First-principles data

formula & symmetry & functional & theoretical density [g/cm3] & E$_{compound}$ − E$_{competing}$ phases [meV atom⁻¹] & atomisation energy per atom [eV/atom] \\
\hline
CuSi5(P2O7)6 & P-1 & r²SCAN & 3.00 & 39 & 5.44 \\
trigonal TlSn$_2$F$_5$ & P3 & r²SCAN & 5.65 & 4 & 3.92 \\